Calculated properties

r2SCAN with HSE06 band edges + a polaron self-interaction correction gives a tantalum-for-zirconium substitution in monoclinic ZrO2 (remark: such peaks were too low in GaN; this method missed its lab check on levels) a luminescence peak if a centre of charge 0 captures a hole radiatively of 3.59 eV.